Computed values

[r2SCAN meta-GGA] elemental silicon [Fd-3m, No. 227], Re_Si at the 60° perfect dislocation, Burgers vector 1/2⟨110⟩, line along ⟨110⟩, glide plane (111), core structure: glide set, with a 5/7 ring and its core atoms paired along the line, one defect per 15.4 Å of line (remark: this method missed its lab check): E_b to the dislocation (E_b > 0 attractive), E_F − E_VBM = 0.21 eV = 1.04 eV, E_b to the dislocation (E_b > 0 attractive), E_F − E_VBM = 0.34 eV = 0.91 eV
[r2SCAN meta-GGA] GaN [P63mc], Sc on Ga's site at the threading screw (c-type) dislocation, Burgers vector [0001], line along [0001], lowest core structure found, one defect per 10.4 Å of line (remark: this method missed its lab check in Si): E_b to the dislocation (E_b > 0 attractive), E_F − E_VBM = 1.02 eV = 0.91 eV, E_b to the dislocation (E_b > 0 attractive), E_F − E_VBM = 2.25 eV = 0.91 eV
[r2SCAN meta-GGA] boron monoarsenide [F-43m, No. 216], As-site C in the core of the 30° As-core Shockley partial, Burgers vector 1/6⟨112⟩, line along ⟨110⟩, glide plane (111), core structure: glide set, with its core atoms paired along the line, one defect per 13.5 Å of line (remark: this method missed its lab check in Si; includes the potential of a charged line, which depends on the cell): E_b to the dislocation (E_b > 0 attractive), E_F − E_VBM = 0.11 eV = 0.85 eV, E_b to the dislocation (E_b > 0 attractive), E_F − E_VBM = 0.7 eV = 0.85 eV
[HSE06 on r2SCAN geometries] GaAs [F-43m], B on Ga's site at the Ga core of the 90° Shockley partial, Burgers vector 1/6⟨112⟩, line along ⟨110⟩, glide plane (111), core structure: glide set, with the double-period reconstruction, one defect per 16.0 Å of line (remark: the same calculation in r2SCAN missed its lab check in Si): E_b to the dislocation (E_b > 0 attractive), E_F − E_VBM = 0.45 eV = 0.52 eV, E_b to the dislocation (E_b > 0 attractive), E_F − E_VBM = 1.19 eV = 0.48 eV
[HSE06 on r2SCAN geometries] carborundum [P6₃mc, No. 186], interstitial B at the core of the basal 90° Shockley partial dislocation with C core atoms, 4H polytype, Burgers vector 1/3⟨1-100⟩, line along ⟨11-20⟩, glide plane (0001), core structure: glide set, with the double-period reconstruction, one defect per 12.3 Å of line (remark: the same calculation in r2SCAN missed its lab check in Si; the core shifts or is rebuilt, so it depends on the defects' spacing): E_b to the dislocation (E_b > 0 attractive), E_F − E_VBM = 0.49 eV = 3.09 eV, E_b to the dislocation (E_b > 0 attractive), E_F − E_VBM = 2.91 eV = 7.13 eV
[r2SCAN meta-GGA] BN [F-43m], B on N's site at the perfect screw dislocation, Burgers vector 1/2⟨110⟩, line along ⟨110⟩, lowest core structure found, one defect per 10.2 Å of line (remark: this method missed its lab check in Si): E_b to the dislocation (E_b > 0 attractive), E_F − E_VBM = 1.66 eV = 3.28 eV, E_b to the dislocation (E_b > 0 attractive), E_F − E_VBM = 3.68 eV = 1.81 eV
[HSE06 on r2SCAN geometries] indium monophosphide [F-43m, No. 216], substitutional C on the P site at the In-core 90° Shockley partial, Burgers vector 1/6⟨112⟩, line along ⟨110⟩, glide plane (111), core structure: glide set, with the double-period reconstruction, one defect per 16.7 Å of line (remark: the same calculation in r2SCAN missed its lab check in Si; includes the potential of a charged line, which depends on the cell): E_bind to the dislocation, positive when bound, E_F at 64% of E_g from the valence band maximum, q_core = +1 and q_bulk = -1 = 0.57 eV, segregation energy to the dislocation for charge state -1, sign chosen so that positive means attraction = -0.15 eV
[HSE06 on r2SCAN geometries] germanium [Fd-3m, No. 227], Ti substituting for Ge at the 90° Shockley partial, Burgers vector 1/6⟨112⟩, line along ⟨110⟩, glide plane (111), core structure: glide set, with the single-period reconstruction, one defect per 16.1 Å of line (remark: the same calculation in r2SCAN missed its lab check in Si; the clean core has a lower form, which was corrected for; an electronic state is unsure): E_b to the dislocation (E_b > 0 attractive), E_F − E_VBM = 0.04 eV = 1.24 eV, E_b to the dislocation (E_b > 0 attractive), E_F − E_VBM = 0.61 eV = 1.35 eV
[r2SCAN meta-GGA] aluminium antimonide [F-43m, No. 216], substitutional Cd on the Al site at the Sb-core 30° Shockley partial, Burgers vector 1/6⟨112⟩, line along ⟨110⟩, glide plane (111), core structure: glide set, with its core atoms paired along the line, one defect per 17.5 Å of line (remark: this method missed its lab check in Si; includes the potential of a charged line, which depends on the cell): E_b to the dislocation (E_b > 0 attractive), E_F − E_VBM = 0.14 eV = 0.43 eV, E_b to the dislocation (E_b > 0 attractive), E_F − E_VBM = 0.78 eV = 0.43 eV
[r2SCAN meta-GGA] GaSb [F-43m], Zn on Ga's site at the Sb core of the 30° Shockley partial, Burgers vector 1/6⟨112⟩, line along ⟨110⟩, glide plane (111), core structure: glide set, with its core atoms paired along the line, one defect per 17.3 Å of line (remark: this method missed its lab check in Si; includes the potential of a charged line, which depends on the cell): E_b to the dislocation (E_b > 0 attractive), E_F − E_VBM = 0.09 eV = 0.26 eV, E_b to the dislocation (E_b > 0 attractive), E_F − E_VBM = 0.36 eV = 0.26 eV
[r2SCAN meta-GGA] aluminium nitride [P6₃mc, No. 186], tin on the aluminum sublattice at a threading mixed dislocation with b = 1/3⟨11-23⟩, Burgers vector 1/3⟨11-23⟩, line along [0001], glide plane (1-100), lowest core structure found, one defect per 10.0 Å of line (remark: this method missed its lab check in Si; may not be converged with the cell's size): E_b to the dislocation (E_b > 0 attractive), E_F − E_VBM = 0.9 eV = 1.09 eV, E_b to the dislocation (E_b > 0 attractive), E_F − E_VBM = 3.58 eV = 3.99 eV
[r2SCAN meta-GGA] gallium monophosphide [F-43m, No. 216], Ga-site Mg in the core of the 30° Ga-core Shockley partial, Burgers vector 1/6⟨112⟩, line along ⟨110⟩, glide plane (111), core structure: glide set, with its core atoms paired along the line, one defect per 15.4 Å of line (remark: this method missed its lab check in Si; includes the potential of a charged line, which depends on the cell): segregation energy to the dislocation for charge state -1, sign chosen so that positive means attraction = 0.24 eV
[dielectric-dependent r2SCAN hybrid on r2SCAN geometries] C [Fd-3m], Si on C's site at the perfect 60° dislocation, Burgers vector 1/2⟨110⟩, line along ⟨110⟩, glide plane (111), core structure: glide set, with a 5/7 ring and its core atoms paired along the line, one defect per 10.1 Å of line (remark: the same calculation in r2SCAN missed its lab check in Si): segregation energy to the dislocation for charge state 0, sign chosen so that positive means attraction = 4.10 eV
[HSE06 on r2SCAN geometries] aluminium arsenide [F-43m, No. 216], substitutional Si on the Al site at the As-core 30° Shockley partial, Burgers vector 1/6⟨112⟩, line along ⟨110⟩, glide plane (111), core structure: glide set, with its core atoms paired along the line, one defect per 16.1 Å of line (remark: the same calculation in r2SCAN missed its lab check in Si; includes the potential of a charged line, which depends on the cell): segregation energy to the dislocation for charge state +1, sign chosen so that positive means attraction = 0.07 eV
[HSE06 on r2SCAN geometries] ZnO [P63mc], N on O's site at the threading edge (a-type) dislocation, Burgers vector 1/3⟨11-20⟩, line along [0001], glide plane (1-100), core structure: 8 ring, one defect per 10.4 Å of line (remark: the same calculation in r2SCAN missed its lab check in Si): defect–dislocation interaction energy at E_F = E_g/2 above the VBM, attraction counted as positive, charge -1 at the core and 0 in bulk = 0.67 eV, segregation energy to the dislocation for charge state +1, sign chosen so that positive means attraction = 1.89 eV, segregation energy to the dislocation for charge state 0, sign chosen so that positive means attraction = 0.43 eV, segregation energy to the dislocation for charge state -1, sign chosen so that positive means attraction = 0.77 eV
[HSE06 on r2SCAN geometries] boron monophosphide [F-43m, No. 216], P-site Ge in the core of the 30° P-core Shockley partial, Burgers vector 1/6⟨112⟩, line along ⟨110⟩, glide plane (111), core structure: glide set, with its core atoms paired along the line, one defect per 12.8 Å of line (remark: the same calculation in r2SCAN missed its lab check in Si; includes the potential of a charged line, which depends on the cell): segregation energy to the dislocation for charge state -1, sign chosen so that positive means attraction = 0.96 eV